Computed values

reaction Ir(Cp)* + H* → Ir* + CpH* on Al/Ir-terminated IrAl(110) by RPBE//rev-vdW-DF2 (remark: this method puts whole depositions too far uphill) → reaction energy at infinite separation of the adsorbed species 1.21 eV
hydroxylated monoclinic ZrO2(-111), with 4.5 bridging OH per nm², reaction O-[C3H9Si]* + HfCl4 → O-HfCl3* + [C3H9Si]Cl at a full inhibitor layer of (dimethylamino)trimethylsilane (bound by SiMe3(NMe2) + H* → SiC3H9* + C2H7N; 3.0 per nm²), 1.33 nm² cell by r2SCAN+rVV10 → interatomic distance between the reacting silicon and chlorine atoms at the transition state 2.33 angstrom, interatomic distance between the reacting hafnium and oxygen atoms at the transition state 2.00 angstrom, interatomic distance between the reacting silicon and oxygen atoms at the transition state 2.04 angstrom, interatomic distance between the reacting hafnium and chlorine atoms at the transition state 2.55 angstrom
gas-phase dissociation Rh(acac)(C2H4) → Rh(acac) + C2H4, acac: acetylacetonato by ωB97M-V//ωB97X-D3(BJ) (remark: not checked against measurements; a ground state's spin is unsure; spin-contaminated) → BDE(0 K) 1.74 eV
monoclinic (P21/c) Hf0.5Zr0.5O2 with Ca on 6.25% of the cation sites and compensating vacancies on 3.12% of the O sites, clamped to the polar phase's (001) plane at +2% biaxial strain, in its own lowest orientation, one quasi-random Hf15Zr15Ca2O62 cell by r2SCAN+rVV10 → average Born effective charge of Ca 2.55 e, average Born effective charge of Hf 5.12 e, average Born effective charge of Zr 5.19 e, average Born effective charge of O -2.58 e
gaseous SiF2(OSiMe3), name: difluoro(trimethylsiloxo)silicon by ωB97M-V//ωB97X-D3(BJ) (remark: not checked against measurements) → vertical ionisation energy (VIE) 9.06 eV, adiabatic ionization potential with rearrangement of the cation 5.78 eV, EA_v 1.22 eV, AEA 2.23 eV, vertical photodetachment energy of the anion 3.18 eV
a-In-Zn-O (In:Zn = 1:1) containing an Cl_i defect, at a site where it rests at charge -1 as a chloride ion, with Cl bonded to In at 2.59 Å, Zn at 2.73 Å, Zn at 2.74 Å, In at 2.85 Å, Fermi level at the conduction band minimum, against ½Cl2 by HISS (remark: a learned potential made the glass; not checked against measurements; one site in one model) → charged-state formation energy (q = -1) -1.16 eV
N_O defect in a-Ga-Zn-O (Ga/Zn = 5/1), at an O position whose bonds measured 1.90 and 1.92 Å to Ga and 2.01 and 2.12 Å to Zn before the defect was created by DD-PBE0 (remark: a learned potential made the glass; not checked against measurements, and a related check on crystals missed; one site in one model) → ΔE for filling V_O with ½N2 (q = 0 → -1, EF = E_CBM, negative if favorable) -1.36 eV, ΔE for filling V_O with ½N2 (q = +2 → -1, EF = E_CBM, negative if favorable) -4.17 eV
quartz (O2Si) (#154), silicon self-interstitial, net magnetization 0 μB (q = +2), 1 μB (q = +1), metastable geometry for q = +1 by r²SCAN (remark: this method missed its lab check) → E(2+/+) - E_VBM 3.88 eV, E_CBM - E(2+/+) 2.72 eV
the gas-phase reaction CHF3 → CF3 + H by CCSD(T)//PBE0-D3(BJ) (remark: not checked against measurements) → ΔH_rxn at 298 K 446.9 kJ/mol
HF-adsorbed a-Al2O3 (9.9 HF/nm², initially bare surface), lateral cell area of 1.11 nm² by r2SCAN+rVV10 (remark: a rebuilt layer, which a real surface needn't reach; from a provisional projection; one patch of a glass that a learned potential made; the slab may be too thin) → average O-Al back-bond ICOHP before surface modification (bonds that stay intact, surface O that receives 1 added H) -6.83 eV, final-state average ICOHP of the unbroken back bonds to Al of surface O atoms having 1 added H neighbours -5.42 eV
trifluoroacetylacetone (enol) adsorbed on fluorinated monoclinic HfO2(-111), with 18.3 F per nm², coverage 0.76 per nm², intact by rev-vdW-DF2//r2SCAN+rVV10 (remark: not checked against measurements; the surface is metastable, as it has a lower form; a bond of the surface opens) → energy of adsorption, negative when adsorption is favorable -1.08 eV
beta-Si3N4 (0001) surface, 6.0 NH2/nm² + 6.0 NH/nm², reaction N-H* + SiMe(NMe2)3 → N-SiMe(NMe2)2* + HNMe2 (first ligand exchange), 1.50 nm² slab cell by rev-vdW-DF2//r2SCAN+rVV10 (remark: r2SCAN+rVV10 missed its lab check on barriers) → Ea from the adsorbed state 2.04 eV, energy of the transition state above the separated reactants 1.49 eV, reverse barrier from the adsorbed products 2.09 eV, overall activation energy, largest rise from any state to a later one, with desorption included 2.04 eV
B2Mo3 (#127), after r2SCAN structural relaxation by r²SCAN → product of bulk resistivity and electron mean free path for current along a, with constant mean free path 8.15 ×10⁻¹⁶ Ω m², resistivity–mean free path product for transport along c, constant-λ approximation 10.5 ×10⁻¹⁶ Ω m², ρλ (constant λ, from direction-averaged σ) 8.81 ×10⁻¹⁶ Ω m²
gas-phase fragmentation of precursor ion Mo(C4H6)(CO)3⁺ to product ion Mo(C4H6)(CO)2⁺ and neutral CO, ligand: butadiene by ωB97M-V//ωB97X-D3(BJ) (remark: not checked against measurements; far from the other functionals; a ground state's spin is unsure) → E_diss at 0 K 1.47 eV
H/Cu(100) (single adatom) by r2SCAN+rVV10 (remark: this method missed its lab check on barriers) → adatom migration barrier for hopping in the most favorable direction 0.128 eV
perovskite SrTiO3 with 1 La for Sr and 1 Al for Ti in 4 formula units, lowest arrangement found, (001) film at 0% biaxial strain, space group P1, pseudocubic axes a ≤ b, single domain at 0 K and fixed strain by DFT-LDA (remark: the same calculation in r2SCAN+rVV10 missed its lab check; for one orientation of the dopants; the cell is polar, so this may be a frozen ferroelectric's response; omits the quantum motion that keeps real SrTiO3 non-polar) → average total (electronic + ionic) dielectric constant 96.8, out-of-plane static dielectric constant 54.2, static dielectric constant ε0 in the a direction 88.6, static relative permittivity along the b axis 148, c-axis static dielectric constant 54.1
Zn substituting for Cu at the (101)[010] symmetric tilt grain boundary in θ-CuAl2, solute coverage 4.34 atoms/nm² by r2SCAN + Landauer transport (remark: this method missed its lab check on pure metals' clean boundaries; a lower structure of the clean boundary exists; the solute hardly binds there; the solute's site lies off the boundary plane; may not be converged) → RA_doped − RA_clean 0.061 fΩ m², areal resistance 0.730 fΩ m², mean electron reflectance 41.6 %, specific Landauer conductance (per unit area) 0.5700 ×10¹⁵ S/m²
an O vacancy in amorphous In-Ga-Zn oxide (In:Ga:Zn = 1:3:6), 154-atom sample no. 7 by DD-PBE0 + transition-state theory with r2SCAN prefactors (remark: a learned potential made the glass; not checked against measurements) → activation energy of the defect's diffusivity at charge +2, 100 to 400 °C 1.89 eV, log D0 (base 10, D0 in cm²/s) from the Arrhenius relation D = D0 exp(-Ea/kT), q = +2, 100 to 400 °C -2.3
interstitial C inside the layer in free-standing monolayer 2H-WS2 by r2SCAN+rVV10 + SOC (remark: the same atoms are lower as another defect; one charge is never the lowest in HSE06 (negative U); such values missed their lab check) → E(2+/+) - E_VBM -0.06 eV, E_CBM - E(2+/+) 1.77 eV, Fermi-level position of the +2/+1 charge-state transition, with the vacuum level as zero -5.78 eV, E(+/0) - E_VBM -0.37 eV, E_CBM - E(+/0) 2.08 eV, Fermi-level position of the +1/0 charge-state transition, with the vacuum level as zero -6.10 eV
isolated H adatom on an unsupported hBN monolayer by dielectric-dependent range-separated hybrid r2SCAN (remark: the conduction band edge is a weakly bound state; such values missed their lab check) → E_CBM - E(+/0) 3.96 eV, E_CBM - E(0/−) 3.54 eV
ZrO2 (Pca2₁) doped with Sn at 18.8% of the cation sublattice, zero stress, single Zr26Sn6O64 SQS, homogeneous polarization switching via the tetragonal phase by GGA-PBEsol (remark: the same calculation in r2SCAN+rVV10 missed its lab check; real films switch at far lower fields) → Ec,int from the path's maximum slope, forward direction 10.0 MV/cm, ideal coercive field from the steepest point of the switching energy profile, backward 8.3 MV/cm
shorted FeCAP made of (111)-oriented Pca21 Hf0.5Zr0.5O2 and Ru(0001) electrodes, 6 cation planes thick, ordered alloy, hcp Ru strained to fit the film, abrupt single-domain model, polarization counted from cubic fluorite, with 1 O added for each outermost cation at its top interface by RPBE on r2SCAN+rVV10 geometries (remark: not checked against measurements; such voltages were far off in lab checks, mostly with the wrong sign) → Vbi at D = 0 (top electron barrier minus bottom) 0.57 V
CF2 adsorbed on bare Ru(0001), coverage 0.99 per nm², intact by r2SCAN+rVV10 → Bader charge on the adsorbate (net, positive for electron loss) -0.54 e, ΔΦ 0.20 eV
the gas-phase dissociative ionization e⁻ + nacnac → CH3NC(CH3)CHC(CH3)N + CH3⁺ + 2 e⁻, parent molecule: the neutral radical of the N,N'-dimethyl-2,4-pentanediiminato ligand by PBE0-D3(BJ)//ωB97X-D3(BJ) (remark: not checked against measurements) → 0 K thermochemical threshold energy 12.97 eV